According to HISS, MnCs2Br6 (Fm-3m, No. 225) has a calculated band gap of 1.4 eV. At the PBEsol level, Mo substituting for Si (12-fold site) in TiSi2 (C2/c) (1 in 20) shows a near-Fermi-level density of states (DOS, window half-width ≈ 0.4 eV) of 0.383 states/eV per atom. According to r2SCAN, a neutral native W interstitial in W3NbS6Se2 (P-6m2, No. 187) (36-site supercell) has a near-Fermi-level density of states (DOS, window half-width ≈ 0.4 eV) of 0.199 states/eV per atom. At the PBEsol level, substitutional Sb on the Te site in HgAg2GeS2Te2 (Fmm2, No. 42) (1-in-8 replacement) shows a near-Fermi-level density of states (DOS, window half-width ≈ 0.4 eV) of 0.168 states/eV per atom. At the r2SCAN level, the PtGeSb(001) surface (P21/c, No. 14) (5.8 Å thick film) shows a vacuum work function of 4.4 eV. According to HSE06, Zn4Pt3Rh (P4/mmm, No. 123) has a single-crystal elastic constant C33 of 244.6 GPa, a single-crystal elastic constant C44 of 98.89 GPa and a VRH Poisson's ratio of 0.337. At the LDA level, substitutional Ru on the Zr site in reidite (zirconium silicate) (1-in-4 replacement) (remark: doubtful: it includes the strain energy of another functional's geometry) shows a ΔE_sub of 10.8 eV. At the r2SCAN+rVV10 level, Bi8Te3 (R-3m) shows a bulk modulus of 36 GPa. At the BEEF-vdW level, the (100) surface of RaBe2P2 (I4/mmm) (9.4 Å film) shows an IP of 4.1 eV. According to PBEsol, Co4Mn4Si3Ge (Pm, No. 6) (remark: doubtful: the average over energy may be far from the value at the Fermi level itself, and can even change the other way) has a near-Fermi-level density of states (DOS, window half-width ≈ 0.4 eV) of 0.706 states/eV per atom. At the HISS level, substitutional La on the Ba site in Ga4AgAu3Ba2 (C222, No. 21) (1-in-6 replacement) shows a near-Fermi-level density of states (DOS, window half-width ≈ 0.4 eV) of 0.436 states/eV per atom. According to PBEsol, substitutional In on the Al site (next to 3 P and 1 Si) in AlSiP (P3m1, No. 156) (1-in-18 replacement) has a calculated widest DOS gap near the Fermi level EF of 0.929 eV and a calculated HOMO-LUMO gap of 0.929 eV.